DFT results

formula; space group; system; method; remark; Y 3d XPS chemical shift vs. Y on the Al site (q = 0) [eV]; Y 3d BE shift due to initial-state effects, relative to the Y-on-Al defect at q = 0 [eV]; Y 3d XPS shift due to final-state effects (referenced to yttrium substituting for aluminum in the 0 charge state) [eV]
wurtzite AlN; P63mc; Sc on Al's site next to Y on Al's site, charge 0, atom: Y with 5 N at 2.16 to 2.99 Å, part of the defect; r²SCAN ΔSCF; such values missed their lab check, which had only other elements; -0.03; -0.01; -0.02